Simulation summary

crystal  case  experimental value  theory  electron affinity by HSE06 [eV]  ionisation energy by HSE06 [eV]
A-type Y2O3  (0001) slab  Y2O3 (Ia-3): electron affinity 1.84 eV  HSE06, as a correction to r²SCAN  1.39  7.13